Calculated properties

Calculations on CaGeRhSi2 (I4mm) with r2SCAN yield an average net Bader charge per Ca atom of 1.40 e, an average net Bader charge per Rh atom of -1.53 e, an average net Bader charge per Ge atom of -0.57 e and an average net Bader charge per Si atom of 0.35 e.